Simulation summary

non-crystalline In–Ga–Zn oxide with [In]:[Ga]:[Zn] = 1:1:2, Zn atom (neighbours O at 2.01, 2.03 and 2.07 Å; H at 1.65 Å; nearest metal Zn at 2.63 Å; 1.65 Å from the defect) at an O vacancy holding one H (charge -1; as H on metal; the missing O was bonded to 1 In and 2 Zn; nearest metals Zn at 1.9 Å, Zn at 2.3 Å, Zn at 2.9 Å, In at 2.9 Å and Zn at 3.3 Å) / DFT-r2SCAN (remark: not checked against measurements; a learned potential made the glass; it may ionize in a larger cell; metals trap two of the electrons, and in HSE06 such forms are almost never as stable as charge +1; includes a lasting rearrangement of the glass; without the cell's charged background, about 0.2 eV higher per unit of positive charge; with the core hole its sign may differ) / Zn 1s binding energy shift in the initial-state approximation, relative to the Zn mean in the pristine film: 0.81 eV / ΔEB(Zn 1s, initial state) with respect to the same site in the defect-free cell: 0.80 eV
amorphous InGaZnO4 (cooled at 3 K/ps), Zn atom (neighbours O at 1.85, 1.94, 2.06 and 2.08 Å; nearest metal In at 2.98 Å), defect-free, quenched sample 7 / DFT-r2SCAN (remark: not checked against measurements; a learned potential made the glass) / Zn 1s binding energy shift in the initial-state approximation, relative to the Zn mean in the pristine film: 0.43 eV
a-Ga-Zn-O (cation ratio Ga:Zn = 5:1), Zn atom (with a share of the trapped electrons; neighbours O at 2.03, 2.03 and 2.04 Å; nearest metal Ga at 2.40 Å; 2.83 Å from the defect) at interstitial H (charge -1; as a hydroxyl; nearest metals Ga at 2.4 Å, Ga at 2.6 Å, Ga at 2.6 Å, Ga at 2.8 Å and Zn at 2.8 Å) / DFT-r2SCAN (remark: not checked against measurements; a learned potential made the glass; it may ionize in a larger cell; metals trap two of the electrons, and in HSE06 such forms are almost never as stable as charge +1; includes a lasting rearrangement of the glass; without the cell's charged background, about 0.2 eV higher per unit of positive charge; with the core hole its sign may differ) / Zn 1s binding energy shift in the initial-state approximation, relative to the Zn mean in the pristine film: 0.36 eV / ΔEB(Zn 1s, initial state) with respect to the same site in the defect-free cell: -0.19 eV
a-In-Zn-O (cation ratio In:Zn = 1:3), Zn atom (neighbours O at 1.95, 1.97 and 2.03 Å; H at 1.64 Å; nearest metal Zn at 2.82 Å; 1.64 Å from the defect) at an O vacancy holding one H (charge -1; as H on metal; the missing O was bonded to 2 In and 2 Zn; nearest metals Zn at 1.8 Å, In at 2.0 Å, In at 2.3 Å, Zn at 2.4 Å and Zn at 3.3 Å) / DFT-r2SCAN (remark: not checked against measurements; a learned potential made the glass; it may ionize in a larger cell; metals trap two of the electrons, and in HSE06 such forms are almost never as stable as charge +1; without the cell's charged background, about 0.2 eV higher per unit of positive charge; with the core hole its sign may differ) / Zn 1s binding energy shift in the initial-state approximation, relative to the Zn mean in the pristine film: 0.64 eV / ΔEB(Zn 1s, initial state) with respect to the same site in the defect-free cell: 0.55 eV
non-crystalline In–Ga–Zn oxide with [In]:[Ga]:[Zn] = 5:1:6, Zn atom (bonded to 5 O; to 4 O without the defect; 2.36 Å from the defect) at interstitial H (charge -1; as a hydroxyl; nearest metals Zn at 2.3 Å, Zn at 2.4 Å, Zn at 2.8 Å, Zn at 2.8 Å and In at 2.8 Å) / DFT-r2SCAN (remark: not checked against measurements; a learned potential made the glass; it may ionize in a larger cell; metals trap two of the electrons, and in HSE06 such forms are almost never as stable as charge +1; includes a lasting rearrangement of the glass; without the cell's charged background, about 0.2 eV higher per unit of positive charge; with the core hole its sign may differ) / Zn 1s binding energy shift in the initial-state approximation, relative to the Zn mean in the pristine film: -0.02 eV / ΔEB(Zn 1s, initial state) with respect to the same site in the defect-free cell: -0.21 eV
a-In-Zn-O (cation ratio In:Zn = 1:5), Zn atom (bonded to 3 O; to 4 O without the defect; 3.74 Å from the defect) at an O vacancy holding one H (charge -1; as H on metal; the missing O was bonded to 1 In and 3 Zn; nearest metals Zn at 1.8 Å, Zn at 2.2 Å, In at 2.3 Å, Zn at 2.5 Å and Zn at 3.1 Å) / DFT-r2SCAN (remark: not checked against measurements; a learned potential made the glass; it may ionize in a larger cell; metals trap two of the electrons, and in HSE06 such forms are almost never as stable as charge +1; without the cell's charged background, about 0.2 eV higher per unit of positive charge; with the core hole its sign may differ) / Zn 1s binding energy shift in the initial-state approximation, relative to the Zn mean in the pristine film: 0.55 eV / ΔEB(Zn 1s, initial state) with respect to the same site in the defect-free cell: 0.64 eV
non-crystalline In–Ga–Zn oxide with [In]:[Ga]:[Zn] = 2:3:1, Zn atom (bonded to 3 O; to 4 O without the defect; 2.53 Å from the defect) at an O vacancy holding one H (charge -1; as H on metal; the missing O was bonded to 2 In, 1 Ga and 1 Zn; nearest metals In at 1.5 Å, In at 1.8 Å, In at 2.6 Å, In at 2.8 Å and Ga at 3.4 Å) / DFT-r2SCAN (remark: not checked against measurements; a learned potential made the glass; metals trap two of the electrons, and in HSE06 such forms are almost never as stable as charge +1; without the cell's charged background, about 0.2 eV higher per unit of positive charge; with the core hole its sign may differ) / Zn 1s binding energy shift in the initial-state approximation, relative to the Zn mean in the pristine film: 0.47 eV / ΔEB(Zn 1s, initial state) with respect to the same site in the defect-free cell: 0.19 eV
non-crystalline In–Ga–Zn oxide with [In]:[Ga]:[Zn] = 4:2:3, Zn atom (bonded to 5 O; 2.81 Å from the defect) at interstitial H (charge +1; as a hydroxyl; nearest metals Zn at 2.5 Å, Zn at 2.7 Å, Zn at 2.8 Å, In at 2.9 Å and Ga at 3.6 Å) / DFT-r2SCAN (remark: not checked against measurements; a learned potential made the glass; without the cell's charged background, about 0.2 eV higher per unit of positive charge; with the core hole its sign may differ) / Zn 1s binding energy shift in the initial-state approximation, relative to the Zn mean in the pristine film: -0.15 eV / ΔEB(Zn 1s, initial state) with respect to the same site in the defect-free cell: 0.09 eV
a-Ga-Zn-O (cation ratio Ga:Zn = 1:5), Zn atom (bonded to 3 O; 2.57 Å from the defect) at interstitial H (charge -1; as a hydroxyl; nearest metals Zn at 2.4 Å, Zn at 2.4 Å, Zn at 2.6 Å, Zn at 2.6 Å and Zn at 3.3 Å) / DFT-r2SCAN (remark: not checked against measurements; a learned potential made the glass; it may ionize in a larger cell; metals trap two of the electrons, and in HSE06 such forms are almost never as stable as charge +1; includes a lasting rearrangement of the glass; without the cell's charged background, about 0.2 eV higher per unit of positive charge; with the core hole its sign may differ) / Zn 1s binding energy shift in the initial-state approximation, relative to the Zn mean in the pristine film: 0.56 eV / ΔEB(Zn 1s, initial state) with respect to the same site in the defect-free cell: 0.17 eV
amorphous In-Ga-Zn oxide (In:Ga:Zn = 1:1:4), Zn atom (bonded to 4 O; 2.92 Å from the defect) at an O vacancy (charge +2; the missing O was bonded to 2 In and 2 Zn; nearest metals Zn at 2.4 Å, In at 2.4 Å, In at 2.4 Å, Zn at 2.9 Å and Zn at 3.4 Å) / DFT-r2SCAN (remark: not checked against measurements; a learned potential made the glass; without the cell's charged background, about 0.2 eV higher per unit of positive charge; with the core hole its sign may differ) / Zn 1s binding energy shift in the initial-state approximation, relative to the Zn mean in the pristine film: 0.09 eV / ΔEB(Zn 1s, initial state) with respect to the same site in the defect-free cell: 0.03 eV
amorphous In-Ga-Zn oxide (In:Ga:Zn = 2:1:3), Zn atom (bonded to 4 O; 3.95 Å from the defect) at interstitial H (charge -1; as H on metal; nearest metals In at 1.7 Å, Ga at 2.6 Å, Zn at 2.7 Å, Ga at 2.8 Å and Zn at 3.1 Å) / DFT-r2SCAN (remark: not checked against measurements; a learned potential made the glass; usually not the lowest form at this charge; includes a lasting rearrangement of the glass; without the cell's charged background, about 0.2 eV higher per unit of positive charge; with the core hole its sign may differ) / Zn 1s binding energy shift in the initial-state approximation, relative to the Zn mean in the pristine film: -0.14 eV / ΔEB(Zn 1s, initial state) with respect to the same site in the defect-free cell: -0.15 eV
amorphous Ga-Zn oxide (Ga:Zn = 1:1), Zn atom (bonded to 4 O; 2.47 Å from the defect) at interstitial H (charge +1; as a hydroxyl; nearest metals Zn at 2.4 Å, Zn at 2.4 Å, Zn at 2.5 Å, Ga at 2.6 Å and Ga at 2.7 Å) / DFT-r2SCAN (remark: not checked against measurements; a learned potential made the glass; includes a lasting rearrangement of the glass; without the cell's charged background, about 0.2 eV higher per unit of positive charge; with the core hole its sign may differ) / Zn 1s binding energy shift in the initial-state approximation, relative to the Zn mean in the pristine film: -0.40 eV / ΔEB(Zn 1s, initial state) with respect to the same site in the defect-free cell: 0.14 eV
non-crystalline In–Ga–Zn oxide with [In]:[Ga]:[Zn] = 1:3:6, Zn atom (bonded to 4 O; 3.31 Å from the defect) at an O vacancy (charge 0; the missing O was bonded to 2 Ga and 2 Zn; nearest metals Ga at 1.4 Å, Ga at 1.6 Å, Zn at 2.1 Å, Zn at 2.5 Å and Zn at 3.3 Å) / DFT-r2SCAN (remark: not checked against measurements; a learned potential made the glass; with the core hole its sign may differ) / Zn 1s binding energy shift in the initial-state approximation, relative to the Zn mean in the pristine film: -0.13 eV / ΔEB(Zn 1s, initial state) with respect to the same site in the defect-free cell: -0.10 eV
non-crystalline In–Ga–Zn oxide with [In]:[Ga]:[Zn] = 3:1:2, Zn atom (neighbours O at 1.95, 1.99, 2.00, 2.07 and 2.46 Å; nearest metal Ga at 2.94 Å; 2.47 Å from the defect) at interstitial H (charge +1; as a hydroxyl; nearest metals Zn at 2.5 Å, Ga at 2.5 Å, In at 2.6 Å, In at 2.8 Å and In at 2.9 Å) / DFT-r2SCAN (remark: not checked against measurements; a learned potential made the glass; without the cell's charged background, about 0.2 eV higher per unit of positive charge; with the core hole its sign may differ) / Zn 1s binding energy shift in the initial-state approximation, relative to the Zn mean in the pristine film: 0.26 eV / ΔEB(Zn 1s, initial state) with respect to the same site in the defect-free cell: 0.71 eV
non-crystalline In–Ga–Zn oxide with [In]:[Ga]:[Zn] = 2:1:2, Zn atom (bonded to 4 O; 3.72 Å from the defect) at an O vacancy (charge +2; the missing O was bonded to 3 In; nearest metals In at 2.2 Å, In at 2.9 Å, In at 3.0 Å, Zn at 3.1 Å and Ga at 3.6 Å) / DFT-r2SCAN (remark: not checked against measurements; a learned potential made the glass; without the cell's charged background, about 0.2 eV higher per unit of positive charge; with the core hole its sign may differ) / Zn 1s binding energy shift in the initial-state approximation, relative to the Zn mean in the pristine film: -0.16 eV / ΔEB(Zn 1s, initial state) with respect to the same site in the defect-free cell: 0.25 eV
non-crystalline In–Ga–Zn oxide with [In]:[Ga]:[Zn] = 1:3:2, Zn atom (bonded to 4 O; 2.84 Å from the defect) at interstitial H (charge -1; as a hydroxyl; nearest metals Zn at 2.4 Å, Zn at 2.5 Å, Zn at 2.8 Å, In at 2.9 Å and Ga at 2.9 Å) / DFT-r2SCAN (remark: not checked against measurements; a learned potential made the glass; metals trap two of the electrons, and in HSE06 such forms are almost never as stable as charge +1; without the cell's charged background, about 0.2 eV higher per unit of positive charge; with the core hole its sign may differ) / Zn 1s binding energy shift in the initial-state approximation, relative to the Zn mean in the pristine film: -0.23 eV / ΔEB(Zn 1s, initial state) with respect to the same site in the defect-free cell: 0.00 eV
non-crystalline In–Ga–Zn oxide with [In]:[Ga]:[Zn] = 3:1:1, Zn atom (bonded to 4 O; 3.09 Å from the defect) at interstitial H (charge -1; as a hydroxyl; nearest metals In at 2.5 Å, Zn at 2.7 Å, In at 2.7 Å, In at 2.8 Å and Zn at 3.1 Å) / DFT-r2SCAN (remark: not checked against measurements; a learned potential made the glass; it may ionize in a larger cell; metals trap two of the electrons, and in HSE06 such forms are almost never as stable as charge +1; without the cell's charged background, about 0.2 eV higher per unit of positive charge; with the core hole its sign may differ) / Zn 1s binding energy shift in the initial-state approximation, relative to the Zn mean in the pristine film: -0.01 eV / ΔEB(Zn 1s, initial state) with respect to the same site in the defect-free cell: 0.06 eV
non-crystalline In–Ga–Zn oxide with [In]:[Ga]:[Zn] = 5:1:3, Zn atom (bonded to 4 O; 2.56 Å from the defect) at interstitial H (charge -1; as a hydroxyl; nearest metals Zn at 2.6 Å, In at 2.6 Å, Zn at 3.0 Å, In at 3.0 Å and In at 3.2 Å) / DFT-r2SCAN (remark: not checked against measurements; a learned potential made the glass; it may ionize in a larger cell; metals trap two of the electrons, and in HSE06 such forms are almost never as stable as charge +1; includes a lasting rearrangement of the glass; without the cell's charged background, about 0.2 eV higher per unit of positive charge; with the core hole its sign may differ) / Zn 1s binding energy shift in the initial-state approximation, relative to the Zn mean in the pristine film: -0.23 eV / ΔEB(Zn 1s, initial state) with respect to the same site in the defect-free cell: -0.06 eV
a-In-Zn-O (cation ratio In:Zn = 1:2), Zn atom (bonded to 3 O; 2.83 Å from the defect) at interstitial H (charge -1; as H on metal; nearest metals Zn at 1.6 Å, In at 1.9 Å, Zn at 2.7 Å, Zn at 2.8 Å and Zn at 2.8 Å) / DFT-r2SCAN (remark: not checked against measurements; a learned potential made the glass; the structure isn't a minimum in HSE06; usually not the lowest form at this charge; without the cell's charged background, about 0.2 eV higher per unit of positive charge; with the core hole its sign may differ) / Zn 1s binding energy shift in the initial-state approximation, relative to the Zn mean in the pristine film: 0.91 eV / ΔEB(Zn 1s, initial state) with respect to the same site in the defect-free cell: 0.14 eV
non-crystalline In–Ga–Zn oxide with [In]:[Ga]:[Zn] = 2:1:1, Zn atom (bonded to 4 O; 3.46 Å from the defect) at an O vacancy holding two H (charge 0; as two H on metals; the missing O was bonded to 1 In, 1 Ga and 2 Zn; nearest metals In at 1.9 Å, Ga at 2.0 Å, Zn at 2.1 Å, Zn at 2.2 Å and Zn at 3.6 Å) / DFT-r2SCAN (remark: not checked against measurements; a learned potential made the glass; with the core hole its sign may differ) / Zn 1s binding energy shift in the initial-state approximation, relative to the Zn mean in the pristine film: -0.03 eV / ΔEB(Zn 1s, initial state) with respect to the same site in the defect-free cell: -0.04 eV
a-In-Zn-O (cation ratio In:Zn = 1:1), Zn atom (bonded to 4 O; 3.72 Å from the defect) at interstitial H (charge -1; as a hydroxyl; nearest metals In at 2.7 Å, In at 2.7 Å, In at 2.9 Å, In at 3.1 Å and Zn at 3.1 Å) / DFT-r2SCAN (remark: not checked against measurements; a learned potential made the glass; it may ionize in a larger cell; metals trap two of the electrons, and in HSE06 such forms are almost never as stable as charge +1; includes a lasting rearrangement of the glass; without the cell's charged background, about 0.2 eV higher per unit of positive charge; with the core hole its sign may differ) / Zn 1s binding energy shift in the initial-state approximation, relative to the Zn mean in the pristine film: 0.20 eV / ΔEB(Zn 1s, initial state) with respect to the same site in the defect-free cell: 0.03 eV